formula & system & functional & remark & result \\
\hline
bare (101) surface of anatase TiO₂ & ordered monolayer of the amine C18H39N (R-NH2 → RNH2*, R = octadecyl) & r²SCAN+rVV10 on rev-vdW-DF2 geometries & not checked against measurements; a small difference, which magnifies errors & reaction energy per additional molecule as coverage goes from 2.58 to 3.45 nm⁻² (negative if favourable) -2.5 eV; reaction energy per additional molecule as coverage goes from 3.45 to 5.17 nm⁻² (negative if favourable) -2.5 eV \\
clean Rh(111) single-crystal surface & ordered monolayer of the thiol C4H10S (R-SH → RS* + ½ H2, R = butyl) & optB88-vdW on rev-vdW-DF2 geometries & not checked against measurements; a small difference, which magnifies errors & reaction energy per additional molecule as coverage goes from 4.02 to 4.60 nm⁻² (negative if favourable) -1.9 eV; reaction energy per additional molecule as coverage goes from 4.60 to 5.36 nm⁻² (negative if favourable) -1.6 eV \\
non-crystalline SiO₂ with 4.1 surface OH groups per square nanometer & inhibitor layer of hexanethiol (bound by HexSH + OH* → C6H13S* + H2O), 1.45 nm² cell & HSE06-D3(BJ)//r²SCAN+rVV10 & r2SCAN+rVV10 missed its lab check on layers' densities and losses; one patch of a glass that a learned potential made; the slab has a lower form; this layer may not form & ΔE_rxn per added molecule, 0 → 0.7 nm⁻² -0.21 eV; ΔE_rxn per added molecule, 0.7 → 1.4 nm⁻² 0.11 eV; ΔE_rxn per added molecule, 1.4 → 2.1 nm⁻² -0.03 eV; ΔE_rxn per added molecule, 2.1 → 2.8 nm⁻² 0.24 eV \\
non-crystalline HfO₂ with 6.7 surface OH groups per square nanometer & inhibitor layer of butylamine (bound by BuNH2 + OH* → C4H10N* + H2O), 1.19 nm² cell & rev-vdW-DF2//r²SCAN+rVV10 & r2SCAN+rVV10 missed its lab check on layers' densities and losses; one patch of a glass that a learned potential made; the full layer is unfavourable at 200 °C and 100 Pa & ΔE_rxn per added molecule, 3.3 → 4.2 nm⁻² 0.41 eV; ΔE_rxn per added molecule, 4.2 → 5 nm⁻² 1.07 eV \\
amorphous Si₃N₄ with 4.3 NH₂ and 4.3 NH per 100 Å² of surface & inhibitor layer of benzenethiol (bound by PhSH + NH2* → C6H5S* + NH3), 1.16 nm² cell & r²SCAN+rVV10 & this method missed its lab check on layers' densities and losses; one patch of a glass that a learned potential made; the slab has a lower form; this layer may not form & ΔE_rxn per added molecule, 0 → 0.9 nm⁻² -0.42 eV; ΔE_rxn per added molecule, 0.9 → 1.7 nm⁻² -0.37 eV; ΔE_rxn per added molecule, 1.7 → 2.6 nm⁻² -0.27 eV; ΔE_rxn per added molecule, 2.6 → 3.4 nm⁻² 0.13 eV; ΔE_rxn per added molecule, 3.4 → 4.3 nm⁻² 0.93 eV \\
clean Cu₂O(111) surface & ordered monolayer of the sulfonic acid C12H26O3S (R-SO3H → RSO3* + H*, R = dodecyl, H* on a surface anion) & rev-vdW-DF2 & not checked against measurements; a non-stoichiometric surface may be more stable; a small difference, which magnifies errors; at one density or more, not every molecule is bonded to the surface; at one density or more, protons moved, so the layer isn't quite the equation's product; at one density or more, includes a rearrangement of the surface & reaction energy per additional molecule as coverage goes from 3.23 to 4.84 nm⁻² (negative if favourable) -1.6 eV \\
α-Al₂O₃ (surface orientation (0001), no adsorbates) & ordered monolayer of the thiol C10H5F17S (R-SH → RS* + H*, R = 1H,1H,2H,2H-perfluorodecyl, H* on a surface anion) & optB88-vdW on rev-vdW-DF2 geometries & not checked against measurements; a small difference, which magnifies errors; at one density or more, a surface atom has sunk, which raises the work function, and another form may be as low & reaction energy per additional molecule as coverage goes from 2.04 to 2.56 nm⁻² (negative if favourable) -2.7 eV \\
native oxide of Co metal (wurtzite CoO(0001) model, 5.7 bridging OH groups per nm²) & inhibitor layer of butanethiol (bound by BuSH + OH* → C4H9S* + H2O), 1.40 nm² cell & r²SCAN+rVV10 & this method missed its lab check on layers' densities and losses & ΔE_rxn per added molecule, 0 → 0.7 nm⁻² -0.87 eV; ΔE_rxn per added molecule, 0.7 → 1.4 nm⁻² -0.88 eV; ΔE_rxn per added molecule, 1.4 → 2.1 nm⁻² -0.87 eV; ΔE_rxn per added molecule, 2.1 → 2.8 nm⁻² -0.81 eV; ΔE_rxn per added molecule, 2.8 → 3.6 nm⁻² -0.14 eV; ΔE_rxn per added molecule, 3.6 → 4.3 nm⁻² -0.86 eV \\
clean W(110) single-crystal surface & ordered monolayer of the sulfonic acid C6H6O3S (R-SO3H → RSO3* + ½ H2, R = phenyl) & BEEF-vdW on rev-vdW-DF2 geometries & not checked against measurements; a small difference, which magnifies errors & reaction energy per additional molecule as coverage goes from 3.54 to 4.04 nm⁻² (negative if favourable) -3.1 eV; reaction energy per additional molecule as coverage goes from 4.04 to 4.72 nm⁻² (negative if favourable) -1.8 eV \\
bare Cu(111) & inhibitor layer of N,N-dimethylaniline (bound by PhNMe2 → C8H10N* + ½ H2), 1.48 nm² cell & optB88-vdW//r²SCAN+rVV10 & r2SCAN+rVV10 missed its lab check on layers' densities and losses; the full layer is unfavourable at 200 °C and 100 Pa; this layer may not form & ΔE_rxn per added molecule, 1.3 → 2 nm⁻² -0.21 eV; ΔE_rxn per added molecule, 2 → 2.7 nm⁻² 0.07 eV \\
bare monoclinic WO3(001) & ordered monolayer of the phosphonic acid C12H27O3P (R-PO(OH)2 → RPO3H* + H*, R = dodecyl, H* on a surface anion) & rev-vdW-DF2 & not checked against measurements; a small difference, which magnifies errors; at one density or more, protons moved, so the layer isn't quite the equation's product & reaction energy per additional molecule as coverage goes from 1.84 to 3.69 nm⁻² (negative if favourable) -2.8 eV \\
clean Co(0001) single-crystal surface & ordered monolayer of the thiol C8H18S (R-SH → RS* + ½ H2, R = octyl) & optB88-vdW on rev-vdW-DF2 geometries & not checked against measurements; a small difference, which magnifies errors & reaction energy per additional molecule as coverage goes from 3.81 to 4.76 nm⁻² (negative if favourable) -2.6 eV; reaction energy per additional molecule as coverage goes from 4.76 to 5.44 nm⁻² (negative if favourable) -2.8 eV \\
clean Ta(110) single-crystal surface & ordered monolayer of the phosphonic acid C4H11O3P (R-PO(OH)2 → RPO3H* + ½ H2, R = butyl) & rev-vdW-DF2 & not checked against measurements; a small difference, which magnifies errors; at one density or more, a proton has passed between the heads, so the equation gives their average form & reaction energy per additional molecule as coverage goes from 4.35 to 5.21 nm⁻² (negative if favourable) -2.0 eV \\
clean TiN(100) & inhibitor layer of 1,2,4-triazole (bound by triazole → C2H2N3* + ½ H2), 1.78 nm² cell & optB88-vdW//r²SCAN+rVV10 & r2SCAN+rVV10 missed its lab check on layers' densities and losses & ΔE_rxn per added molecule, 0 → 0.6 nm⁻² -1.92 eV; ΔE_rxn per added molecule, 0.6 → 1.1 nm⁻² -1.90 eV; ΔE_rxn per added molecule, 1.1 → 1.7 nm⁻² -1.94 eV; ΔE_rxn per added molecule, 1.7 → 2.2 nm⁻² -1.98 eV; ΔE_rxn per added molecule, 2.2 → 3.4 nm⁻² -1.89 eV; ΔE_rxn per added molecule, 3.4 → 3.9 nm⁻² -1.93 eV \\
clean (0001) facet of Ru & inhibitor layer of 1,3-diisopropylimidazol-2-ylidene (bound by IiPr → C9H15N2* + ½ H2), 1.57 nm² cell & r²SCAN+rVV10 & this method missed its lab check on layers' densities and losses; its electronic state is in doubt & ΔE_rxn per added molecule, 1.9 → 2.5 nm⁻² 0.89 eV \\
Si(100)-(2×1), with one H on each dimer atom & inhibitor layer of butylphosphonic acid (bound by BuPO3H2 + H* → PC4H10O3* + H2), 1.18 nm² cell & r²SCAN+rVV10 & this method missed its lab check on layers' densities and losses; this layer may not form & ΔE_rxn per added molecule, 0 → 0.8 nm⁻² -1.17 eV; ΔE_rxn per added molecule, 0.8 → 1.7 nm⁻² -1.64 eV; ΔE_rxn per added molecule, 1.7 → 2.5 nm⁻² -1.69 eV; ΔE_rxn per added molecule, 2.5 → 3.4 nm⁻² -1.59 eV; ΔE_rxn per added molecule, 3.4 → 4.2 nm⁻² -1.85 eV; ΔE_rxn per added molecule, 4.2 → 5.1 nm⁻² -1.23 eV \\
amorphous Si₂N₂O functionalized with NH₂ at 1.7/nm², OH at 3.4/nm² and NH at 3.4/nm² & inhibitor layer of butanethiol (bound by BuSH + NH2* → C4H9S* + NH3), 1.18 nm² cell & r²SCAN+rVV10 & this method missed its lab check on layers' densities and losses; another form might fill its gaps; one patch of a glass that a learned potential made; the slab has a lower form; this layer may not form & ΔE_rxn per added molecule, 0.8 → 1.7 nm⁻² -0.15 eV \\
clean Ag(111) single-crystal surface & ordered monolayer of the carboxylic acid C19H38O2 (R-COOH → RCOO* + ½ H2, R = octadecyl) & r²SCAN+rVV10 on rev-vdW-DF2 geometries & not checked against measurements; a small difference, which magnifies errors & reaction energy per additional molecule as coverage goes from 3.97 to 4.63 nm⁻² (negative if favourable) -1.8 eV; reaction energy per additional molecule as coverage goes from 4.63 to 5.56 nm⁻² (negative if favourable) -2.3 eV \\
bare Mo(110) & ordered monolayer of the phosphonic acid C11H25O3P (R-PO(OH)2 → RPO3H* + ½ H2, R = undecyl) & r²SCAN+rVV10 on rev-vdW-DF2 geometries & not checked against measurements; a small difference, which magnifies errors & reaction energy per additional molecule as coverage goes from 3.58 to 4.09 nm⁻² (negative if favourable) -4.8 eV; reaction energy per additional molecule as coverage goes from 4.09 to 4.77 nm⁻² (negative if favourable) -4.7 eV \\
amorphous Ta2O5 with 4.7 OH per nm² & inhibitor layer of aniline (bound by aniline + OH* → C6H6N* + H2O), 1.27 nm² cell & HSE06-D3(BJ)//r²SCAN+rVV10 & r2SCAN+rVV10 missed its lab check on layers' densities and losses; one patch of a glass that a learned potential made; the full layer is unfavourable at 200 °C and 100 Pa; the slab has a lower form & ΔE_rxn per added molecule, 3.1 → 3.9 nm⁻² 0.19 eV \\